Computed values

Calculations on the gas-phase TS for protolytic formation of W(NH2NH)Cl4 from WCl5 and N2H4 with release of HCl (doublet path, step 2 of 2) with ωB97X-D3(BJ) yield a r_W–Cl (bond cleaved in the reaction) of 3.97 Å, a Mayer bond order for the tungsten–chlorine bond that undergoes cleavage in the reaction of 0.06, a r_H–N (bond cleaved in the reaction) of 1.20 Å, a Mayer bond order for the hydrogen–nitrogen bond that undergoes cleavage in the reaction of 0.51, a d(W–N) for the bond formed by the reaction of 2.11 Å and a bond order (Mayer) of the W–N bond formed on going from reactants to products of 1.34.
With ωB97X-D3(BJ), we obtain for the gas-phase reaction WCl5 + B(OH)(OSiH3)2 → W(OB(OSiH3)2)Cl4 + HCl (second reactant: a molecular model of boron's hydroxyl; surface modeled: silica) a bond length r(W–Cl) (reactant 1, reacting bond) of 2.30 Å, a Mayer bond order of the first reactant's reacting tungsten–chlorine bond of 1.10, a Hirshfeld atomic charge on tungsten in reactant 1 of 0.51 e, a R_H–O (reacting bond in reactant 2) of 0.96 Å and a Mayer bond order of the second reactant's reacting hydrogen–oxygen bond of 0.91.
Calculations on an intermediate of the gas-phase reaction WCl5 + Si(OCH3)(OSiH3)3 → W(OSi(OSiH3)3)Cl4 + CH3Cl (doublet, whose only reacting bonds are the old W-Cl and the new W-O; second reactant: a molecular model of a methoxy group; surface modeled: silica) with ωB97X-D3(BJ) yield a r_W–Cl (bond cleaved in the reaction) of 2.28 Å, a Mayer bond order for the tungsten–chlorine bond that undergoes cleavage in the reaction of 1.13, a r_C–O (bond cleaved in the reaction) of 3.17 Å, a Mayer bond order for the carbon–oxygen bond that undergoes cleavage in the reaction of 0.00, a d(W–O) for the bond formed by the reaction of 1.81 Å and a bond order (Mayer) of the W–O bond formed on going from reactants to products of 1.27.
With ωB97X-D3(BJ), we obtain for the gas-phase reaction WCl5 + cyclo[OSiH2OSiH2] → W(OSiH2OSiH2Cl)Cl4 (second reactant: a molecular model of a siloxane ring of two Si; surface modeled: silica) a bond length r(W–Cl) (reactant 1, reacting bond) of 2.30 Å, a Mayer bond order of the first reactant's reacting tungsten–chlorine bond of 1.10, a Hirshfeld atomic charge on tungsten in reactant 1 of 0.51 e, a R_Si–O (reacting bond in reactant 2) of 1.68 Å, a Mayer bond order of the second reactant's reacting silicon–oxygen bond of 1.06 and a Hirshfeld charge of the reacting Si atom in the second reactant of 0.5 e.
With ωB97X-D3(BJ), we obtain for the saddle point for the gas-phase WCl5 + SiH2Cl2 → W(SiHCl2)Cl4 + HCl silylation reaction (doublet path) a d(W–Cl) of the breaking bond of 2.52 Å, a MBO(W–Cl) for the breaking bond of 0.62, a d(H–Si) of the breaking bond of 1.96 Å, a MBO(H–Si) for the breaking bond of 0.19, a forming W–Si bond length of 2.67 Å and a Mayer's bond order for the nascent tungsten-silicon bond of 0.68.
With ωB97X-D3(BJ), we obtain for the gas-phase ligand exchange WH2Cp2 + AlCl3 → WH2CpCl + AlCpCl2 a W-Cl distance (new bond, first product) of 2.25 Å, a W-Cl Mayer BO (bond formed, product 1) of 1.12, a Hirshfeld atomic charge of tungsten in product 1 of 0.28 e, a length of the new aluminum–carbon bond in the second reaction product of 2.19 Å, a Mayer bond order (MBO) of the newly formed Al–C bond in the second product of 2.18 and a Hirshfeld charge on Al in the second product of 0.46 e.
Calculations on the homogeneous gas reaction WCl5 + CH3 → WCl4 + CH3Cl (abstraction route) with ωB97X-D3(BJ) yield a bond length r(W–Cl) (reactant 1, reacting bond) of 2.30 Å, a Mayer bond order of the first reactant's reacting tungsten–chlorine bond of 1.10 and a Hirshfeld atomic charge on tungsten in reactant 1 of 0.51 e.
With ωB97X-D3(BJ), we obtain for the product complex of the vapor-phase ligand redistribution WCl5 + SiH(CH3)3 → WHCl4 + SiCl(CH3)3 (doublet) a r_W–Cl (bond cleaved in the reaction) of 2.67 Å, a Mayer bond order for the tungsten–chlorine bond that undergoes cleavage in the reaction of 0.35, a r_Si–H (bond cleaved in the reaction) of 2.78 Å, a Mayer bond order for the silicon–hydrogen bond that undergoes cleavage in the reaction of 0.00, a d(W–H) for the bond formed by the reaction of 1.68 Å and a bond order (Mayer) of the W–H bond formed on going from reactants to products of 0.91.
With ωB97X-D3(BJ), we obtain for the gas-phase conversion of WO2Cl2 to WO2(HCOO)Cl via protonolysis by HCOOH with release of HCl a bond length r(W–Cl) (reactant 1, reacting bond) of 2.25 Å, a Mayer bond order of the first reactant's reacting tungsten–chlorine bond of 1.09, a Hirshfeld atomic charge on tungsten in reactant 1 of 0.78 e, a R_H–O (reacting bond in reactant 2) of 0.97 Å and a Mayer bond order of the second reactant's reacting hydrogen–oxygen bond of 0.95.
With ωB97X-D3(BJ), we obtain for gaseous WCl3Br⁺ (doublet, cation of: bromotrichlorotungsten) a W–Cl interatomic distance (central atom to ligand) of 2.177 Å, a distance between the tungsten and bromine atoms of 2.312 Å, a θ_min(Br–W–Cl) of 107 deg, a maximum Br-W-Cl angle of 113 deg, a θ_min(Cl–W–Cl) of 107 deg and a largest ∠Cl–W–Cl of 116 deg.
Calculations on gaseous WCl with PBE0-D3(BJ) yield a W-L bond length (L bound through Cl) of 2.264 Å, an intrinsic atomic orbital partial charge on the central tungsten of 0.42 e and a Q_Bader of the central W of 0.60 e.
With ωB97X-D3(BJ), we obtain for the encounter complex in the gas-phase protolytic reaction of WCl6 with N2H4 yielding W(NH2NH)Cl5 and HCl (singlet) a r_W–Cl (bond cleaved in the reaction) of 2.41 Å, a Mayer bond order for the tungsten–chlorine bond that undergoes cleavage in the reaction of 0.94, a r_H–N (bond cleaved in the reaction) of 1.02 Å, a Mayer bond order for the hydrogen–nitrogen bond that undergoes cleavage in the reaction of 0.93, a d(W–N) for the bond formed by the reaction of 2.31 Å and a bond order (Mayer) of the W–N bond formed on going from reactants to products of 0.61.